Calculated properties

the aqueous cleavage of the Si-N bond of Si(NH2)3-N(SiH3)2 (a cluster model of silicon nitride) by two HF, 3 further explicit waters, etchant at 1 mol/L, its parts already together, an alternative to the lowest path found, associative path | ωB97M-V/C-PCM//B3LYP-D4 (remark: this method missed its lab check; ωB97M-V's Si-N barriers are far below those from measured etch rates) | Gibbs free energy barrier at 25 °C (largest rise from the reactants or any preceding minimum): 100.8 kJ mol⁻¹
aqueous Ti-O scission with Cl⁻ as the etching species (Ti(OH)3-OTi(OH)3 cluster for TiO2), 3 further explicit waters, etchant at 1 mol/L, an alternative to the lowest path found, a path on which the metal first binds the new group | r2SCAN-D4/SMD//B3LYP-D4 (remark: this method missed its lab check; the metal has fewer neighbors than in many solids, so may react far more easily than its film; the metal may hold too few waters; ωB97M-V's barriers on metals are below measured ones; forms with a further bridge, which can be much lower, were left out) | Gibbs free energy barrier at 25 °C (largest rise from the reactants or any preceding minimum): 62.4 kJ mol⁻¹
aqueous cleavage of the Si-F bond of Si(OSiH3)3-F (a cluster model of fluorinated SiO2) by water (helped by NH4⁺), 3 further explicit waters, etchant at 1 mol/L, an alternative to the lowest path found, associative path | ωB97M-V/SMD//B3LYP-D4 (remark: this method missed its lab check) | Gibbs free energy barrier at 25 °C (largest rise from the reactants or any preceding minimum): 86.3 kJ mol⁻¹
the aqueous cleavage of the Si-N bond of Si(OH)3-NH2 (a cluster model of silicon nitride) by OH⁻, no further explicit waters, etchant at 1 mol/L, associative path | DLPNO-CCSD(T)/CBS//B3LYP-D4 plus ωB97M-V/SMD solvation (remark: this method missed its lab check; with so few waters the separated reactants lie too high, so the etchant seems too reactive; ωB97M-V's Si-N barriers are far below those from measured etch rates) | Gibbs free energy barrier at 25 °C (largest rise from the reactants or any preceding minimum): 90.9 kJ mol⁻¹ | log10 of the per-bond transition state theory rate in s⁻¹ at 25 °C in 1 M etchant: -3.1